Relaxed structures from a DFT study of interstitial Cu at the Al core of the 30° Shockley partial in AlAs (F-43m)

They can include metastable forms and reference structures, such as a clean host or a free molecule. Learned potentials proposed many of the starting structures, and made any amorphous part.

The defect in the dipole's cell (Al288As288Cu, charge +2, net moment 1 μB), relaxed in r2SCAN:
577
Lattice="21.4726 -19.6914 0.9582 20.3661 19.6914 -0.876 0 0 16.0645" pbc="T T T"
As 12.511 9.412 -0.373
Al 14.848 10.22 -0.255
Al 28.765 10.244 -0.315
As 17.216 6.142 -0.202
As 24.183 6.135 -0.168
Al 19.539 6.953 -0.168
Al 26.489 6.957 -0.224
As 19.512 9.411 -0.187
As 26.462 9.409 -0.233
Al 21.831 10.225 -0.182
As 14.875 12.688 -0.237
As 21.833 12.683 -0.151
Al 17.211 13.501 -0.162
Al 24.147 13.5 -0.18
As 21.944 2.857 -0.082
Al 17.285 3.688 -0.132
Al 24.248 3.682 -0.105
As 17.275 15.965 -0.079
As 24.168 15.959 -0.107
Al 19.612 16.803 -0.053
Al 15.239 0.417 0.043
Al 22.072 0.403 0.043
As 12.994 -0.459 0.127
Al 19.903 -2.868 0.172
Al 26.908 -2.874 0.246
Al 13.016 -2.921 0.28
As 29.332 -6.969 0.394
As 31.674 -3.642 0.403
Al 10.743 -6.302 0.462
Al 31.661 -6.133 0.489
As 10.778 -3.893 0.468
As 8.4 -7.009 0.591
Al 6.101 -2.899 0.707
Al 34.027 -2.914 0.782
As 6.147 -0.427 0.846
Al 3.909 0.445 0.951
As 34.152 -0.422 1.068
As 41.278 -0.424 1.054
Al 38.992 0.423 1.108
As 4.234 2.887 1.201
Al 6.597 3.684 1.27
As 6.652 6.144 1.374
Al 34.57 3.792 1.451
As 34.588 6.225 1.499
Al 8.998 6.926 1.558
Al 11.345 10.244 1.616
As 11.44 2.818 1.666
As 32.255 3.052 1.666
As 13.706 6.137 1.713
Al 29.945 7.021 1.656
As 29.937 9.461 1.675
As 9.595 -0.612 1.754
Al 13.764 3.677 1.788
Al 27.698 3.702 1.847
As 20.705 6.135 1.848
As 27.657 6.155 1.78
Al 16.038 6.952 1.794
Al 23.019 6.952 1.84
As 16.021 9.414 1.766
As 22.99 9.408 1.824
Al 18.349 10.225 1.819
Al 25.303 10.223 1.784
As 18.364 12.688 1.849
As 25.297 12.678 1.812
As 18.458 2.863 1.899
As 25.411 2.861 1.911
Al 20.773 3.679 1.914
Al 20.688 13.507 1.867
As 20.739 15.968 1.948
Al 23.06 16.803 1.929
Al 25.552 0.408 2.037
As 16.308 -0.413 2.106
As 23.256 -0.422 2.058
As 30.088 -0.441 2.056
Al 11.787 0.404 2.055
Al 18.611 0.411 2.062
Al 32.208 0.687 2.12
As 18.768 -16.81 2.191
Al 21.089 -15.979 2.158
As 21.146 -13.521 2.241
As 21.081 -3.69 2.188
Al 16.44 -2.869 2.213
Al 23.396 -2.877 2.196
Al 16.539 -12.671 2.296
Al 23.471 -12.705 2.252
As 16.533 -10.223 2.327
As 23.491 -10.245 2.283
Al 18.85 -9.413 2.283
Al 25.819 -9.436 2.33
As 18.824 -6.958 2.268
As 25.81 -6.973 2.305
Al 14.182 -6.159 2.349
Al 21.141 -6.146 2.254
As 14.141 -3.702 2.308
As 28.096 -3.696 2.294
Al 28.137 -6.163 2.379
Al 9.563 -3.013 2.394
Al 30.422 -2.879 2.354
As 30.493 -10.286 2.474
Al 11.892 -9.44 2.46
As 11.88 -6.996 2.494
As 32.837 -6.964 2.525
Al 7.238 -6.202 2.61
Al 35.179 -6.176 2.716
As 7.253 -3.753 2.665
Al 7.498 0.415 2.733
As 35.232 -3.7 2.79
Al 37.588 -2.894 2.884
As 2.838 -0.424 2.968
Al 0.551 0.423 3.021
As 37.763 -0.425 3.062
Al 35.502 0.466 3.15
As 7.818 2.824 3.264
As 35.673 2.905 3.422
Al 33.432 7.015 3.532
Al 10.189 3.588 3.608
As 10.181 6.072 3.595
As 12.513 9.409 3.647
Al 31.096 3.856 3.685
As 31.1 6.274 3.663
Al 12.511 6.932 3.699
Al 28.775 10.254 3.698
As 14.945 2.857 3.837
As 17.211 6.134 3.817
As 24.188 6.139 3.847
Al 26.492 6.969 3.792
As 19.514 9.409 3.83
As 26.468 9.422 3.783
Al 14.845 10.229 3.761
Al 21.835 10.227 3.836
As 14.865 12.702 3.78
Al 24.162 13.51 3.836
As 21.945 2.859 3.932
As 28.861 2.877 3.85
Al 17.277 3.675 3.89
Al 24.245 3.685 3.912
Al 19.536 6.949 3.851
As 21.845 12.689 3.865
Al 17.201 13.509 3.854
As 17.251 15.975 3.938
As 24.216 15.975 3.908
Al 28.938 0.415 4.05
Al 19.588 16.803 3.963
As 19.796 -0.418 4.065
As 26.67 -0.43 4.084
Al 15.088 0.41 4.082
Al 22.091 0.405 4.054
As 22.223 -16.81 4.162
Al 17.631 -15.97 4.211
Al 24.556 -15.982 4.175
As 17.609 -3.693 4.217
As 24.572 -3.7 4.227
Al 19.914 -2.873 4.188
As 12.749 -0.426 4.192
As 17.671 -13.514 4.291
As 24.626 -13.523 4.264
Al 19.992 -12.696 4.256
Al 26.96 -12.713 4.331
As 20.002 -10.238 4.288
Al 15.377 -9.418 4.348
Al 22.324 -9.425 4.288
As 15.355 -6.968 4.34
As 22.305 -6.966 4.271
Al 24.628 -6.159 4.3
Al 17.664 -6.147 4.279
Al 12.958 -2.88 4.301
Al 26.889 -2.882 4.27
As 13.068 -10.242 4.436
As 26.992 -10.248 4.351
As 29.337 -6.961 4.41
As 31.694 -3.621 4.411
Al 29.327 -9.44 4.459
Al 10.688 -6.141 4.486
Al 31.667 -6.118 4.503
As 10.645 -3.653 4.499
As 8.393 -6.988 4.606
Al 6.173 -2.898 4.718
Al 34.061 -2.885 4.797
As 6.431 -0.432 4.813
Al 4.092 0.413 4.938
As 34.357 -0.432 5.134
As 41.185 -0.421 5.068
Al 38.893 0.425 5.127
Al 32.213 0.681 5.098
As 4.265 2.869 5.209
Al 6.615 3.674 5.27
As 6.662 6.138 5.378
Al 34.574 3.784 5.464
As 34.59 6.22 5.521
As 32.269 3.03 5.645
Al 9.003 6.927 5.567
Al 11.345 10.252 5.631
As 11.397 2.789 5.707
As 13.695 6.118 5.734
Al 29.938 7.033 5.69
As 29.934 9.47 5.695
Al 13.741 3.652 5.814
Al 27.687 3.708 5.847
As 27.652 6.16 5.795
Al 16.029 6.944 5.808
As 16.017 9.409 5.778
As 22.99 9.404 5.841
Al 18.346 10.225 5.832
Al 25.303 10.218 5.803
As 25.292 12.671 5.834
As 18.466 2.862 5.914
As 25.402 2.861 5.927
Al 20.78 3.678 5.933
As 20.709 6.133 5.865
Al 23.022 6.949 5.857
As 18.363 12.689 5.858
Al 20.688 13.509 5.877
Al 23.062 16.81 5.928
As 30.229 -0.389 6.026
As 20.74 15.972 5.95
As 16.331 -0.419 6.061
As 23.228 -0.427 6.089
Al 18.629 0.41 6.051
Al 25.514 0.407 6.074
As 18.742 -16.811 6.209
Al 21.069 -15.98 6.176
As 21.076 -3.693 6.211
Al 16.441 -2.874 6.213
Al 23.389 -2.88 6.218
As 21.138 -13.521 6.257
Al 16.538 -12.673 6.316
Al 23.463 -12.699 6.269
As 16.532 -10.224 6.349
As 23.49 -10.24 6.299
Al 18.848 -9.414 6.303
Al 25.819 -9.43 6.348
As 18.821 -6.959 6.291
As 25.816 -6.966 6.321
Al 14.186 -6.164 6.349
Al 21.137 -6.149 6.275
As 14.143 -3.71 6.286
As 28.114 -3.679 6.306
Al 11.659 0.391 6.274
Al 11.892 -9.443 6.444
As 11.883 -7.001 6.44
Al 28.144 -6.15 6.395
Al 30.44 -2.84 6.352
As 30.495 -10.285 6.488
As 32.835 -6.957 6.541
Al 7.234 -6.214 6.639
Al 9.536 -3.009 6.632
Al 35.174 -6.161 6.741
As 7.23 -3.769 6.719
As 35.218 -3.686 6.829
Al 37.575 -2.881 6.913
As 2.854 -0.414 6.908
Al 0.555 0.423 6.981
Al 7.367 0.44 6.955
As 37.732 -0.415 7.128
Al 35.446 0.462 7.231
As 9.54 -0.604 7.255
As 7.78 2.859 7.301
As 35.658 2.907 7.451
Al 10.166 3.607 7.638
As 10.173 6.085 7.613
Al 33.426 7.024 7.55
Al 31.093 3.786 7.68
As 31.111 6.226 7.666
Al 12.507 6.937 7.715
As 12.512 9.414 7.661
Al 28.765 10.244 7.719
As 14.968 2.859 7.849
As 17.217 6.143 7.83
Al 26.491 6.955 7.816
As 19.512 9.412 7.844
As 26.463 9.408 7.803
Al 14.847 10.227 7.774
As 14.873 12.697 7.79
As 28.843 2.892 7.853
Al 17.287 3.688 7.901
Al 24.253 3.679 7.938
As 24.185 6.133 7.869
Al 19.54 6.953 7.865
Al 21.832 10.225 7.851
As 21.832 12.684 7.88
Al 17.207 13.509 7.867
Al 24.147 13.501 7.852
As 17.269 15.974 7.946
As 24.167 15.959 7.924
Al 28.994 0.451 7.989
As 21.948 2.856 7.956
Al 19.606 16.807 7.975
As 19.77 -0.414 8.095
As 26.718 -0.419 8.07
Al 15.241 0.417 8.077
Al 22.079 0.402 8.09
As 22.224 -16.811 8.166
Al 17.612 -15.973 8.235
Al 24.56 -15.985 8.177
As 17.593 -3.686 8.236
As 24.581 -3.695 8.241
Al 19.904 -2.869 8.207
As 12.995 -0.459 8.161
As 17.671 -13.516 8.309
As 24.627 -13.526 8.27
Al 19.99 -12.696 8.274
Al 26.965 -12.723 8.34
As 20.005 -10.239 8.305
Al 22.326 -9.424 8.305
As 22.31 -6.965 8.287
Al 24.632 -6.155 8.314
Al 17.654 -6.142 8.297
Al 13.017 -2.921 8.313
Al 26.899 -2.873 8.279
As 26.994 -10.255 8.364
Al 15.367 -9.413 8.366
As 15.34 -6.959 8.36
As 29.337 -6.962 8.425
As 31.687 -3.613 8.423
As 13.049 -10.219 8.453
Al 29.327 -9.442 8.473
Al 10.743 -6.302 8.495
Al 31.664 -6.106 8.517
As 10.779 -3.893 8.501
As 8.401 -7.009 8.623
Al 6.1 -2.9 8.738
Al 34.041 -2.838 8.836
As 6.144 -0.427 8.875
Al 3.905 0.445 8.978
As 41.255 -0.419 9.075
Al 38.958 0.42 9.128
As 34.213 -0.38 9.196
As 4.234 2.886 9.232
Al 6.596 3.685 9.302
As 6.652 6.145 9.406
Al 34.547 3.776 9.489
As 34.588 6.216 9.534
Al 8.999 6.928 9.589
Al 11.344 10.253 9.647
As 11.44 2.818 9.698
As 32.237 3.044 9.666
As 13.706 6.137 9.744
Al 29.95 7.022 9.692
As 29.939 9.462 9.708
As 9.594 -0.612 9.786
Al 13.764 3.678 9.82
As 27.665 6.149 9.817
Al 16.037 6.953 9.824
As 16.02 9.415 9.794
Al 18.348 10.228 9.849
Al 25.304 10.223 9.818
As 25.297 12.678 9.844
As 18.46 2.863 9.933
Al 20.775 3.68 9.95
Al 27.718 3.693 9.888
As 20.706 6.136 9.882
Al 23.021 6.952 9.875
As 22.991 9.408 9.856
As 18.362 12.691 9.877
Al 20.686 13.51 9.897
As 30.085 -0.441 10.005
As 25.427 2.858 9.952
As 20.736 15.971 9.976
Al 23.058 16.805 9.958
As 16.311 -0.412 10.14
As 23.283 -0.419 10.104
Al 11.785 0.404 10.088
Al 18.614 0.411 10.099
Al 25.591 0.406 10.093
As 18.753 -16.813 10.22
Al 21.076 -15.982 10.188
As 21.086 -3.687 10.222
Al 16.441 -2.868 10.246
Al 23.401 -2.875 10.232
Al 32.218 0.674 10.208
As 21.142 -13.524 10.271
Al 16.534 -12.674 10.331
Al 23.468 -12.706 10.284
As 23.49 -10.246 10.315
Al 18.849 -9.413 10.316
As 18.826 -6.957 10.301
As 25.81 -6.973 10.337
Al 21.142 -6.144 10.287
As 14.142 -3.702 10.341
As 28.096 -3.698 10.322
As 16.534 -10.224 10.36
Al 25.818 -9.436 10.362
Al 14.182 -6.158 10.381
Al 28.136 -6.161 10.409
Al 9.563 -3.013 10.426
Al 30.414 -2.858 10.36
As 30.494 -10.283 10.506
Al 11.894 -9.439 10.494
As 11.881 -6.995 10.527
As 32.837 -6.954 10.553
Al 7.238 -6.203 10.643
Al 35.181 -6.172 10.748
As 7.252 -3.753 10.697
As 35.241 -3.702 10.821
Al 7.495 0.415 10.764
Al 37.595 -2.889 10.922
As 2.834 -0.422 10.994
Al 0.545 0.423 11.043
As 37.805 -0.428 11.123
Al 35.525 0.414 11.175
As 7.817 2.823 11.296
As 35.666 2.877 11.456
Al 10.188 3.588 11.639
As 10.18 6.072 11.626
Al 33.44 7.019 11.565
Al 31.145 3.861 11.712
As 31.11 6.281 11.696
Al 12.51 6.932 11.73
As 12.512 9.41 11.676
Al 28.777 10.251 11.733
As 17.21 6.135 11.847
Al 26.498 6.966 11.826
As 26.471 9.419 11.816
Al 14.846 10.224 11.791
As 14.868 12.693 11.809
As 14.944 2.857 11.868
As 28.908 2.877 11.891
Al 17.275 3.677 11.921
Al 24.255 3.683 11.947
As 24.192 6.139 11.881
Al 19.535 6.951 11.881
As 19.513 9.411 11.86
Al 21.833 10.229 11.867
As 21.843 12.691 11.895
Al 17.203 13.504 11.887
Al 24.161 13.512 11.867
As 24.214 15.976 11.938
As 21.952 2.86 11.967
As 17.258 15.968 11.971
Al 19.592 16.802 11.996
As 19.807 -0.415 12.1
As 26.766 -0.414 12.143
Al 15.085 0.41 12.113
Al 22.105 0.407 12.091
Al 29.071 0.419 12.07
As 22.219 -16.809 12.189
Al 17.613 -15.978 12.244
Al 24.553 -15.982 12.204
As 17.612 -3.69 12.25
Al 19.918 -2.87 12.221
As 12.748 -0.426 12.224
As 17.672 -13.519 12.322
As 24.625 -13.523 12.295
Al 19.991 -12.697 12.287
As 20.004 -10.237 12.32
Al 22.326 -9.422 12.32
As 22.311 -6.962 12.304
Al 24.635 -6.152 12.331
Al 17.666 -6.145 12.311
As 24.587 -3.691 12.261
Al 12.957 -2.88 12.333
Al 26.908 -2.872 12.302
Al 26.96 -12.712 12.362
As 26.994 -10.246 12.382
Al 15.381 -9.415 12.38
As 15.357 -6.965 12.373
As 29.342 -6.955 12.44
As 31.699 -3.601 12.432
As 13.074 -10.238 12.469
Al 29.329 -9.436 12.49
Al 10.688 -6.141 12.518
Al 31.67 -6.102 12.529
As 10.644 -3.653 12.531
As 8.394 -6.99 12.639
Al 6.172 -2.897 12.75
Al 34.078 -2.895 12.832
As 6.43 -0.432 12.844
Al 32.322 0.752 12.78
Al 4.089 0.414 12.966
As 41.215 -0.424 13.107
As 34.447 -0.463 13.246
Al 38.932 0.424 13.162
As 4.264 2.87 13.238
Al 6.614 3.674 13.301
As 6.661 6.138 13.41
Al 34.589 3.789 13.493
As 34.603 6.225 13.554
Al 9.003 6.926 13.598
As 11.396 2.788 13.739
As 32.301 3.026 13.695
Al 29.946 7.026 13.724
As 29.937 9.465 13.731
Al 11.344 10.25 13.66
Al 13.74 3.652 13.846
As 13.694 6.118 13.764
As 27.66 6.153 13.828
Al 16.028 6.942 13.84
As 16.017 9.406 13.81
Al 25.302 10.219 13.833
As 18.464 2.863 13.944
Al 27.708 3.699 13.876
As 20.707 6.135 13.895
Al 23.021 6.951 13.886
As 22.989 9.406 13.871
Al 18.346 10.222 13.865
As 18.364 12.685 13.891
As 25.291 12.672 13.865
Al 20.689 13.507 13.91
As 25.418 2.861 13.961
Al 20.778 3.68 13.961
As 20.743 15.97 13.985
Al 23.064 16.809 13.961
As 16.329 -0.419 14.091
As 23.257 -0.421 14.122
Al 18.626 0.411 14.079
Al 25.553 0.408 14.106
As 18.748 -16.809 14.238
Al 21.072 -15.978 14.206
As 21.083 -3.688 14.243
Al 16.441 -2.873 14.244
Al 23.398 -2.875 14.249
As 30.406 -0.367 14.168
As 21.141 -13.519 14.288
Al 16.546 -12.668 14.346
Al 23.466 -12.696 14.301
As 23.493 -10.236 14.331
Al 18.853 -9.41 14.334
As 18.825 -6.955 14.323
Al 21.142 -6.144 14.306
As 14.142 -3.709 14.318
As 28.13 -3.67 14.338
Al 11.657 0.39 14.306
As 16.538 -10.219 14.381
Al 25.822 -9.426 14.379
As 25.822 -6.96 14.353
Al 14.186 -6.164 14.38
Al 28.152 -6.144 14.425
Al 30.464 -2.842 14.393
As 30.494 -10.286 14.519
Al 11.893 -9.442 14.475
As 11.883 -7 14.472
As 32.834 -6.957 14.569
Al 7.233 -6.214 14.67
Al 9.535 -3.009 14.664
Al 35.179 -6.185 14.773
As 7.229 -3.769 14.751
As 35.234 -3.715 14.856
Al 37.59 -2.896 14.949
As 2.865 -0.415 14.944
Al 0.571 0.423 15.02
Al 7.365 0.44 14.987
Cu 32.719 -0.007 15.133
As 37.804 -0.433 15.18
Al 35.553 0.471 15.243
As 9.539 -0.604 15.287
As 7.779 2.858 15.333
As 35.681 2.912 15.487
As 10.172 6.084 15.645
Al 33.429 7.027 15.575
Al 10.165 3.606 15.67
Al 31.111 3.771 15.707
As 31.118 6.214 15.706
Al 12.506 6.935 15.746
As 14.966 2.859 15.881
As 28.856 2.891 15.896
As 19.765 -0.414 16.12
As 26.748 -0.418 16.116
Al 29.031 0.454 16.052
As 22.228 -16.81 16.198
Al 24.563 -15.984 16.209
Al 17.634 -15.966 16.269
As 17.678 -13.511 16.341
As 24.628 -13.525 16.302
Al 19.997 -12.693 16.307
As 20.008 -10.235 16.337
Al 22.329 -9.421 16.337
As 22.314 -6.962 16.319
Al 24.637 -6.152 16.346
Al 17.654 -6.142 16.328
As 17.593 -3.685 16.267
As 24.588 -3.691 16.274
Al 26.965 -12.724 16.372
As 26.992 -10.256 16.396
Al 15.368 -9.412 16.396
As 15.34 -6.959 16.392
As 13.049 -10.217 16.485
Al 29.325 -9.448 16.505
